First-principles data

Calculations on the ledge along [011] on the (100)-oriented surface of Pt (platinum) in Fm$\bar{3}$m (stepped (7 $\bar{1}$ 1) face without reconstruction, monolayer steps, 9.7 Å terrace width, 10-coordinate Pt atom counting bonds up to 3.32 Å) with PBEsol yield an outward relaxation perpendicular to the vicinal surface relative to the bulk-terminated position of 0.19 Å, an average change from bulk in the lengths of bonds to neighboring atoms of 0.6 % and a mean energy of the filled d states (E$_{F}$ set to zero) of -2.86 eV.
With PBEsol, we obtain for the ledge along [010] on the (100)-oriented surface of W (tungsten) in Im$\bar{3}$m (stepped (701) face without reconstruction, monolayer steps, 11.1 Å terrace width, mean of the 13-coordinate W atoms counting bonds up to 3.28 Å) an outward relaxation perpendicular to the vicinal surface relative to the bulk-terminated position of 0.02 Å, an average change from bulk in the lengths of bonds to neighboring atoms of -0.7 % and a mean energy of the filled d states (E$_{F}$ set to zero) of -2.99 eV.